First-principles data

According to PBEsol+DMFT, Mn3CdO4 [Pmmm, #47] (fixed Mg3CdO4 cell) has a largest lasting moment of a d shell in the paramagnet of 4.835 μB and a largest instantaneous moment of a d shell of 4.851 μB.